{"compound": "Ag2AsPSe2", "space_group": "P21/m", "system": "1 + 1 superlattice", "method": "DFT (r2SCAN)", "remark": "doubtful: the average over energy may be far from the value at the Fermi level itself, and can even change the other way", "N(E) within ~0.4 eV of EF [states/eV per atom]": 0.152}
{"compound": "Nb3Sb", "space_group": "No. 223", "method": "PET-OMat-S (machine-learned potential)", "formation energy from the elements [eV per atom]": -0.3}
{"compound": "YbPtPb2", "space_group": "No. 123", "method": "rVV10+SOC", "N(E) within ~0.4 eV of EF [states/eV per atom]": 2.530, "polycrystalline shear modulus in the Voigt-Reuss-Hill approximation [GPa]": 18.35, "Hill-averaged Young's modulus [GPa]": 50.21, "elastic stiffness constant C11 [GPa]": 86.34, "elastic stiffness constant C12 [GPa]": 68.71, "elastic stiffness constant C13 [GPa]": 50.21}
{"compound": "SrPtSi2Ge", "space_group": "No. 107", "method": "revTPSS", "N(E) within ~0.4 eV of EF [states/eV per atom]": 0.292}
{"compound": "inverse Heusler Mn2CoGe", "method": "DFT (PBEsol)", "remark": "doubtful", "N(E) within ~0.4 eV of EF [states/eV per atom]": 0.783, "largest local spin magnetic moment μ_spin [Bohr magnetons]": 2.616}
{"compound": "Ag5Pd5Sn2", "space_group": "Pmma", "system": "2 + 2 superlattice", "method": "DFT (PBEsol)", "N(E) within ~0.4 eV of EF [states/eV per atom]": 0.384}
{"compound": "ZrTiGe", "space_group": "P4/nmm", "method": "LDA (VWN)", "N(E) within ~0.4 eV of EF [states/eV per atom]": 0.851}
{"compound": "LaYC4", "space_group": "P4/mmm", "system": "1 + 1 superlattice", "method": "DFT (LDA)", "calculated E_gap [eV]": 0.0}